interstitial H atom near the interface of SiO2 with GaN(1-100), depth of 0.1 Å in amorphous SiO2 from interface 1, 1 O neighbor(s) in charge state +1, 1 Si neighbor(s) in charge state -1; TASK (remark: one site in one model; its depth differs with its charge; the same calculation in HSE06 missed its lab check); energy of the +1/-1 transition level relative to the valence-band edge of GaN 2.45 eV
a Si dangling bond (backed by three N) with added H near the interface of Si3N4 on GaN(1-100), 4.5 Å into the amorphous Si3N4 from interface 1; r²SCAN (remark: one site in one model; one charge is only metastable; the glass itself may hold the carrier; a lower structure may be missing; involves a charge at which the stack's own anions bond to each other; the same calculation in HSE06 missed its lab check); energy of the +2/0 transition level relative to the valence-band edge of GaN 0.33 eV